Simulation summary

* Si2CN4 (space group Aea2), tantalum at an interstitial site: HSE06 nearest-neighbour distance d_NN of Ta (neighbour: N), charge +4 2.09 Å, nearest-neighbour distance d_NN of Ta (neighbour: N), charge +3 1.96 Å, nearest-neighbour distance d_NN of Ta (neighbour: N), charge +2 2.03 Å, nearest-neighbour distance d_NN of Ta (neighbour: N), charge +1 2.04 Å, nearest-neighbour distance d_NN of Ta (neighbour: N), charge 0 2.07 Å, nearest-neighbour distance d_NN of Ta (neighbour: C), charge -1 2.10 Å